{"compound": "MnMoTeO6", "space_group": "P21212", "method": "HSE", "theoretical VBM–CBM gap [eV]": 3.24}
{"compound": "Co₂Fe₄O₉", "space_group": "No. 165", "method": "HSE", "theoretical smallest direct band-gap energy E_g,dir [eV]": 2.87}
{"compound": "Na2CeO3", "space_group": "C2/c", "method": "HSE", "heat of formation [eV/atom]": -2.48}
{"compound": "MnCrF₇", "space_group": "No. 20", "method": "r²SCAN+U+rVV10", "heat of formation [eV/atom]": -2.67}
{"compound": "ZrNbFe₃Ga", "space_group": "No. 164", "method": "r²SCAN", "theoretical VBM–CBM gap [eV]": 0.00}
{"compound": "Ca₃Pm₃Tl₂ON", "space_group": "No. 160", "method": "r²SCAN+rVV10", "heat of formation [eV/atom]": -1.29}
{"compound": "Bi₃RhZrIr₃O₁₄", "space_group": "No. 12", "method": "r²SCAN", "theoretical VBM–CBM gap [eV]": 0.00}
{"compound": "ScHf₃N₅", "space_group": "No. 63", "method": "r²SCAN", "theoretical VBM–CBM gap [eV]": 0.69}